PBE0-D3(BJ) run on gas-phase reaction SiH3(NMe2) + NH3 → SiH3(NH2) + HNMe2 (remark: not checked against measurements; the barrier from the reactants' complex may be much higher) finished: activation enthalpy at 298 K (one step, from separated reactants) = 92.1 kJ/mol, activation entropy at 298 K and 1 bar (one step, from separated reactants) = -164 J/(mol K)
PBE0-D3(BJ) run on gas-phase reaction BH3 + NH3 → BH2(NH2) + H2 (remark: not checked against measurements; the barrier from the reactants' complex may be much higher) finished: activation enthalpy at 298 K (one step, from separated reactants) = 6.1 kJ/mol, activation entropy at 298 K and 1 bar (one step, from separated reactants) = -135 J/(mol K)
RPBE//PBE0-D3(BJ) run on the gas-phase reaction Al(N(CH3)2)2(CH3O) → AlH(N(CH3)2)(CH3O) + CH3NCH2 (remark: the same calculation in ωB97M-V missed its lab check on main-group barriers) finished: activation enthalpy at 298 K (one step) = 154.2 kJ/mol
r2SCAN-D4//PBE0-D3(BJ) run on gas-phase reaction Ru(acac)3 + H2 → RuH(acac)2 + Hacac, acac: acetylacetonato (remark: not checked against measurements; the saddle lies below the separated products; oxidative addition wasn't searched) finished: activation enthalpy at 298 K (one step, from separated reactants) = 101.5 kJ/mol
r2SCAN-D4//PBE0-D3(BJ) run on gas-phase reaction Nb(NtBu)H(NEt2)2 → Nb(NtBu)(NEt2) + HNEt2 (remark: not checked against measurements; the saddle lies below the separated products; the products need a change of spin) finished: activation enthalpy at 298 K (one step) = 215.1 kJ/mol
ωB97M(2)//PBE0-D3(BJ) run on gas-phase reaction TiHBr3 → TiBr2 + HBr (remark: not checked against measurements; the functionals disagree widely; the products need a change of spin) finished: activation enthalpy at 298 K (one step) = 229.5 kJ/mol
ωB97M-V//ωB97X-D3(BJ) run on the gas-phase reaction Hf(CH3)2Cp2 + cyclo[OSiH2OSiH2] → Hf(OSiH2OSiH2CH3)(CH3)Cp2, second reactant: a molecular model of a siloxane ring of two Si; surface modeled: silica (remark: not checked against measurements) finished: activation enthalpy at 298 K (from separated reactants, singlet path) = 1.4 kJ/mol
ωB97M-V//PBE0-D3(BJ) run on the gas-phase reaction Ru(MeCp)(dmpd) + H2 → Ru(dmpd)H + MeCpH, dmpd: 2,4-dimethylpentadienyl (remark: not checked against measurements; the saddle lies below the separated products; oxidative addition wasn't searched) finished: activation enthalpy at 298 K (one step, from separated reactants) = 197.9 kJ/mol, Gibbs energy of activation at 298 K and 1 bar (one step, from separated reactants) = 233 kJ/mol, Gibbs energy of activation at 500 K and 1 bar (one step, from separated reactants) = 259 kJ/mol, Gibbs energy of activation at 700 K and 1 bar (one step, from separated reactants) = 285 kJ/mol
PBE0-D3(BJ) run on the gas-phase reaction Hf(NEtMe)4 → Hf(NHMe)(NEtMe)3 + C2H4 (remark: not checked against measurements) finished: activation enthalpy at 298 K (one step) = 266.6 kJ/mol, activation entropy at 298 K and 1 bar (one step) = -13 J/(mol K)
ωB97M-V//PBE0-D3(BJ) run on gas-phase reaction Ga(NMe2)3 + H2O → Ga(NMe2)2(OH) + HNMe2 (remark: not checked against measurements; the reactants first form a complex; the barrier from the reactants' complex may be much higher) finished: activation enthalpy at 298 K (one step, from separated reactants) = -18.9 kJ/mol, Gibbs energy of activation at 298 K and 1 bar (one step, from separated reactants) = 25 kJ/mol, Gibbs energy of activation at 500 K and 1 bar (one step, from separated reactants) = 55 kJ/mol, Gibbs energy of activation at 700 K and 1 bar (one step, from separated reactants) = 85 kJ/mol
PBE0-D3(BJ)//ωB97X-D3(BJ) run on addition RuO4(g) + H2O(g) → RuO3(OH)2(g) (remark: not checked against measurements) finished: activation enthalpy at 298 K (from separated reactants, singlet path) = 123.0 kJ/mol
r2SCAN-D4//ωB97X-D3(BJ) run on gas-phase oxidative addition of Si2H6 to RhCl(PF3)2 to form Rh(SiH3)2Cl(PF3)2 (remark: the same calculation in ωB97M-V missed its lab check on activation energies) finished: activation enthalpy at 298 K (from separated reactants, singlet path) = -93.1 kJ/mol